Sc2AsTe (space group P63/mmc), -2% biaxial strain in the (0001) plane by DFT-LDA → volume 21.0 Å³/atom